r2SCAN+U run on ilmenite-type MnVO3 in P-1, no. 2 finished: calculated density = 4.82 g/cm³
r2SCAN meta-GGA run on La2 Li2 Si3 in Cmcm, no. 63 finished: calculated density = 4.23 g/cm³, energy above the convex hull of competing phases = -22 meV/atom, cohesive energy (E_coh) = 4.26 eV/atom, density of states at the Fermi level = 0.14 per eV per atom